Calculated properties

CsRbLi2Te2 (space group P4mm) was studied in r2SCAN, where its direction-averaged hole mass m_h (harmonic mean) equals 0.802 mₑ. Within r2SCAN, AuSnAs (space group R3m) (remark: doubtful) is found to have a direction-averaged hole mass m_h (harmonic mean) of 0.244 mₑ. Within r²SCAN+D3(BJ)-ATM, Be3Zn2S5 (space group R3m) is found to have a direction-averaged hole mass m_h (harmonic mean) of 0.587 mₑ. MgTiTeO6 (space group P312) was studied in HSE06 (remark: doubtful), where its direction-averaged hole mass m_h (harmonic mean) equals 2.468 mₑ.